Within GGA-PBEsol, a neutral Zn antisite on the Ti site (site 1 of 4) in Ti8ZnSb2 (P-1) (33-atom supercell, elemental reference states) (remark: doubtful: it relaxed to a cell whose proportions differ from the given one's by over 8%) is found to have a defect formation energy of 0.20 eV. Ti2PtSiGe (Pmc21) was studied in GAM, where its energy of formation equals -0.81 eV/atom. ordered MoSi0.5Ge1.5 (Cm) was studied in vdW-DF3-opt1, where its density of states within about 0.2 eV of the Fermi level equals 0.185 states/eV per atom. Within r²SCAN, a neutral In-on-Ag antisite (site 2 of 2) in Sr5Ag2In (Fmmm) (32-atom cell) (remark: doubtful: a label or description may not fit the structure that was computed) is found to have a mean outward shift of the defect site's first shell of neighbours of 0.029 Å and a largest shift of a host atom of 0.060 Å. Within MACE-MPA-0 (machine-learned potential), a neutral Y vacancy in YZnAsO (R-3m) (32-atom cell, from the pure elements) is found to have a defect formation energy of 5.38 eV. Bi replacing Si in Mg2SiTe4 (I-42m) (site fraction 1/8) was studied in MS-B86bl (remark: doubtful: it includes the strain energy of another functional's geometry), where its substitution energy equals 0.91 eV. Zr4Ag4Si5Ge3 (I-42m) was studied in PET-OMAD-S (machine-learned potential), where its energy of formation equals -0.46 eV/atom. Within GGA-PBEsol, a neutral K vacancy defect in K2TeBr4I2 (C2/m) (36-atom supercell, elemental reference states) is found to have a defect formation energy of 4.10 eV. Within GGA-PBEsol, Sc2ZrAlC (P4/mmm) is found to have a bulk modulus of 120 GPa. ordered Si0.5Ge0.25Sn0.25 (Fmm2) was studied in HSE06, where its computed band gap equals 0.39 eV. Within r²SCAN, CuAg2TaSSe3 (Cm) is found to have a volume of 26.8 Å³/atom. the monoclinic ZrO2 (110) surface (film thickness 10.9 Å) was studied in LDA, where its electron affinity equals 2.52 eV. When ZrO2 (phase not stated) is measured, the electron affinity is 2.5 eV.